MACE-MPA-0 (machine-learned potential) predicts that Hf$_5$Ru$_4$Ni [P4/mmm] has a modulus of rigidity (Hill average) of 69.60 GPa, a Hill Young's modulus E$_H$ of 184.4 GPa, an elastic stiffness c11 of 305.3 GPa, an elastic stiffness c12 of 116.4 GPa, an elastic stiffness c13 of 121.9 GPa and an elastic stiffness c33 of 251.8 GPa.
PBEsol gives AlGaGe$_4$Sb$_2$ [I$\bar{4}$] a modulus of rigidity (Hill average) of 33.04 GPa, a Hill Young's modulus E$_H$ of 82.83 GPa, a maximum zone-centre phonon frequency ω$_{max}$ of the modelled cell of 352.2 cm^-1, an alloy formation enthalpy from the I$\bar{4}$2d parent compounds GaGe$_2$Sb and AlGe$_2$Sb of 1.004 meV atom⁻¹, an isotropic Poisson ratio (VRH) of 0.254 and an empirical Vickers hardness estimate of 4.989 GPa.
rigid-ion Morse (force field) gives SrCa$_3$Ge$_2$O$_8$ [Amm2] a modulus of rigidity (Hill average) of 74.23 GPa, a Hill Young's modulus E$_H$ of 191.7 GPa, a maximum zone-centre phonon frequency ω$_{max}$ of the modelled cell of 951.5 cm^-1, an alloy formation enthalpy from the I4/mmm parent compounds Ca$_2$GeO$_4$ and Sr$_2$GeO$_4$ of 12.26 meV atom⁻¹, an isotropic Poisson ratio (VRH) of 0.291 and a v$_L$ (polycrystal) of 7.307 km/s.
PBEsol predicts that ZnVO$_3$ [Cmcm] has a modulus of rigidity (Hill average) of 27.93 GPa, a Hill Young's modulus E$_H$ of 78.22 GPa, a max. atomic spin moment m$_s$ of 0.755 μ_B, an isotropic Poisson ratio (VRH) of 0.400, a v$_L$ (polycrystal) of 6.516 km/s and a polycrystalline shear wave velocity of 2.660 km/s.
PET-OMAD-S (machine-learned potential) predicts that TiPSe [Immm] has a modulus of rigidity (Hill average) of 76.51 GPa, a Hill Young's modulus E$_H$ of 185.6 GPa, an isotropic Poisson ratio (VRH) of 0.213, a v$_L$ (polycrystal) of 6.215 km/s, a polycrystalline shear wave velocity of 3.753 km/s and an elastic Debye temperature θ$_D$ of 489.4 K.
PET-OMat-S (machine-learned potential) predicts that Mn5Co [P-62m] has a modulus of rigidity (Hill average) of 105.8 GPa, a Hill Young's modulus E$_H$ of 268.6 GPa, an elastic stiffness c11 of 359.2 GPa, an elastic stiffness c12 of 155.8 GPa, an elastic stiffness c13 of 92.17 GPa and an elastic stiffness c33 of 353.1 GPa.
PET-MAD-S 1.6 (machine-learned potential) predicts that Y$_3$Zn$_2$Ga [P$\bar{3}$m1] has a modulus of rigidity (Hill average) of 34.17 GPa, a Hill Young's modulus E$_H$ of 86.79 GPa, an elastic stiffness c11 of 116.7 GPa, an elastic stiffness c12 of 40.87 GPa, an elastic stiffness c13 of 34.55 GPa and an elastic stiffness c33 of 112.8 GPa.
PET-OMAD-S+D3(BJ) (machine-learned potential) gives Cd8Hg2Te3SSe6 [Pm] a modulus of rigidity (Hill average) of 12.79 GPa, a Hill Young's modulus E$_H$ of 35.46 GPa, a maximum zone-centre phonon frequency ω$_{max}$ of the modelled cell of 273.9 cm^-1, an alloy formation enthalpy from the R3m parent compounds Cd$_4$HgS$_2$Se$_3$ and Cd$_4$HgTe$_2$Se$_3$ of 1.325 meV atom⁻¹, an isotropic Poisson ratio (VRH) of 0.386 and a v$_L$ (polycrystal) of 3.299 km/s.
PET-MAD-S 1.6 (machine-learned potential) predicts that CuHg$_2$AlS$_4$ [I$\bar{4}$] has a modulus of rigidity (Hill average) of 21.46 GPa, a Hill Young's modulus E$_H$ of 58.20 GPa, an elastic stiffness c11 of 85.13 GPa, an elastic stiffness c12 of 60.03 GPa, an elastic stiffness c13 of 58.69 GPa and an elastic stiffness c33 of 80.67 GPa.
MACE-MPA-0 (machine-learned potential) predicts that Ca$_3$As$_2$P [P$\bar{6}$2m] has a modulus of rigidity (Hill average) of 30.67 GPa, a Hill Young's modulus E$_H$ of 76.31 GPa, an elastic stiffness c11 of 93.64 GPa, an elastic stiffness c12 of 38.42 GPa, an elastic stiffness c13 of 20.06 GPa and an elastic stiffness c33 of 103.2 GPa.
SevenNet-0+D3(BJ) (machine-learned potential) gives Rb$_3$Te$_2$Se [P3] (remark: doubtful: it relaxed to a cell whose proportions differ from the given one's by over 8%) a modulus of rigidity (Hill average) of 9.73 GPa, a Hill Young's modulus E$_H$ of 25.08 GPa, a maximum zone-centre phonon frequency ω$_{max}$ of the modelled cell of 135.0 cm^-1, an alloy formation enthalpy from the P$\bar{6}$2m parent compounds RbSe and RbTe of -3.212 meV atom⁻¹, an isotropic Poisson ratio (VRH) of 0.289 and a v$_L$ (polycrystal) of 2.889 km/s.
SevenNet-l3i5 (machine-learned potential) gives Co3GaAlIn2 [C2/m] a modulus of rigidity (Hill average) of 45.71 GPa, a Hill Young's modulus E$_H$ of 123.0 GPa, a maximum zone-centre phonon frequency ω$_{max}$ of the modelled cell of 310.2 cm^-1, an alloy formation enthalpy from the R$\bar{3}$m parent compounds Co$_3$GaAl$_3$ and Co$_3$GaIn$_3$ of 29.55 meV atom⁻¹, an isotropic Poisson ratio (VRH) of 0.346 and a v$_L$ (polycrystal) of 4.979 km/s.
PET-OMat-S (machine-learned potential) predicts that TiRhCuSn [F$\bar{4}$3m] (remark: doubtful: the cell is unstable against strain in DFT) has a modulus of rigidity (Hill average) of 26.62 GPa, a Hill Young's modulus E$_H$ of 75.38 GPa, an elastic stiffness c11 of 157.7 GPa, an elastic stiffness c12 of 145.6 GPa, an elastic stiffness c44 of 62.81 GPa and an isotropic Poisson ratio (VRH) of 0.416.
SevenNet-0 (machine-learned potential) predicts that Mg2ZnCdS4 [Cm] has a modulus of rigidity (Hill average) of 21.81 GPa, a Hill Young's modulus E$_H$ of 58.01 GPa, a maximum zone-centre phonon frequency ω$_{max}$ of the modelled cell of 320.5 cm^-1, an alloy formation enthalpy from the P1 parent compounds MgZnS$_2$ and MgCdS$_2$ of 6.574 meV atom⁻¹, an isotropic Poisson ratio (VRH) of 0.330 and a v$_L$ (polycrystal) of 5.190 km/s.
SevenNet-l3i5 (machine-learned potential) predicts that Mg$_2$Sc$_3$Pd$_4$ [P$\bar{3}$m1] has a modulus of rigidity (Hill average) of 13.93 GPa, a Hill Young's modulus E$_H$ of 39.40 GPa, an elastic stiffness c11 of 118.8 GPa, an elastic stiffness c12 of 83.95 GPa, an elastic stiffness c13 of 44.53 GPa and an elastic stiffness c33 of 112.2 GPa.
PET-OMAD-S (machine-learned potential) predicts that RbLiBr$_2$ [Immm] has a modulus of rigidity (Hill average) of 5.93 GPa, a Hill Young's modulus E$_H$ of 15.89 GPa, an isotropic Poisson ratio (VRH) of 0.340, a v$_L$ (polycrystal) of 2.673 km/s, a polycrystalline shear wave velocity of 1.316 km/s and an elastic Debye temperature θ$_D$ of 140.7 K.
MACE-MPA-0 (machine-learned potential) predicts that Pd$_4$Cd$_2$Ag$_3$ [Immm] has a modulus of rigidity (Hill average) of 36.72 GPa, a Hill Young's modulus E$_H$ of 98.50 GPa, a maximum zone-centre phonon frequency ω$_{max}$ of the modelled cell of 159.2 cm^-1, an alloy formation enthalpy from the I4/mmm parent compounds Pd$_4$Ag$_5$ and Pd$_4$Cd$_5$ of -35.19 meV atom⁻¹, an isotropic Poisson ratio (VRH) of 0.341 and a v$_L$ (polycrystal) of 3.818 km/s.
PBEsol predicts that chalcopyrite ZnGeSb$_2$ has a modulus of rigidity (Hill average) of 27.65 GPa, a Hill Young's modulus E$_H$ of 70.48 GPa, an elastic stiffness c11 of 77.78 GPa, an elastic stiffness c12 of 39.32 GPa, an elastic stiffness c13 of 39.28 GPa and an elastic stiffness c33 of 77.70 GPa.
PET-MAD-S 1.6 (machine-learned potential) gives SrRhO$_6$At [P312] a modulus of rigidity (Hill average) of 38.20 GPa, a Hill Young's modulus E$_H$ of 100.7 GPa, an elastic stiffness c11 of 194.4 GPa, an elastic stiffness c12 of 118.1 GPa, an elastic stiffness c13 of 54.74 GPa and an elastic stiffness c33 of 89.97 GPa.
PET-OMat-S (machine-learned potential) gives LaTa$_2$Fe$_3$ [P4/mmm] a modulus of rigidity (Hill average) of 40.24 GPa, a Hill Young's modulus E$_H$ of 110.6 GPa, an elastic stiffness c11 of 265.0 GPa, an elastic stiffness c12 of 104.8 GPa, an elastic stiffness c13 of 77.02 GPa and an elastic stiffness c33 of 269.4 GPa.
r2SCAN predicts that Ba2TeH2 [I4/mmm] has a modulus of rigidity (Hill average) of 18.24 GPa, a Hill Young's modulus E$_H$ of 46.01 GPa, an elastic stiffness c11 of 72.06 GPa, an elastic stiffness c12 of 12.80 GPa, an elastic stiffness c13 of 20.32 GPa and an elastic stiffness c33 of 43.32 GPa.
PET-MAD-S 1.6 (machine-learned potential) predicts that Ca$_2$AgGa$_5$ [Cmcm] has a modulus of rigidity (Hill average) of 31.81 GPa, a Hill Young's modulus E$_H$ of 79.87 GPa, an isotropic Poisson ratio (VRH) of 0.255, a v$_L$ (polycrystal) of 4.230 km/s, a polycrystalline shear wave velocity of 2.425 km/s and an elastic Debye temperature θ$_D$ of 292.6 K.
EAM (force field) gives Pt$_2$Pd$_7$ [P$\bar{6}$2m] a modulus of rigidity (Hill average) of 38.68 GPa, a Hill Young's modulus E$_H$ of 108.0 GPa, an elastic stiffness c11 of 235.3 GPa, an elastic stiffness c12 of 145.5 GPa, an elastic stiffness c13 of 127.6 GPa and an elastic stiffness c33 of 298.6 GPa.
r2SCAN gives B$_3$AlNP$_3$ [Amm2] a modulus of rigidity (Hill average) of 136.8 GPa, a Hill Young's modulus E$_H$ of 321.7 GPa, an isotropic Poisson ratio (VRH) of 0.176, an empirical Vickers hardness estimate of 20.66 GPa, a v$_L$ (polycrystal) of 10.88 km/s and a polycrystalline shear wave velocity of 6.826 km/s.